formula  space group  case  theory  calculated minimum direct band gap [eV]
ordered ScSbSe1.5Te1.5  Pm  at a pressure of 4 GPa  HSEsol  0.594
RbGeBiI6  P312  -  r2SCAN+D3(BJ)  2.770